Computed values

When ScCu2Si2 in I4/mmm, No. 139 (structure optimized with r2SCAN) is calculated with LAK, the average carrier speed at the Fermi level is 7.86 ×10⁵ m/s.